O segregated to the Σ3 (112)[1$\bar{1}$0] coherent twin STGB in body-centred cubic W, interstitial, 2.71 solute atoms/nm²; PBEsol + spin-orbit coupling + Landauer transport (remark: the same calculation in r2SCAN missed its lab check on pure metals' clean boundaries; may not be converged); additional specific resistance due to the solute: 0.18 fΩ m²; resistance–area product (RA): 1.37 fΩ m²; average electron reflection coefficient: 51.8 %; conductance per area from the Landauer formula: 0.3764 ×10¹⁵ S/m²
Ta at the Σ9 (221)[1$\bar{1}$0] symmetric tilt grain boundary in fcc Ir, substituted for Ir, areal solute concentration 4.51 atoms/nm²; PBEsol + spin-orbit coupling + Landauer transport (remark: the same calculation in r2SCAN missed its lab check on pure metals' clean boundaries; may not be converged); additional specific resistance due to the solute: 0.278 fΩ m²; resistance–area product (RA): 0.950 fΩ m²; average electron reflection coefficient: 64.0 %; conductance per area from the Landauer formula: 0.6738 ×10¹⁵ S/m²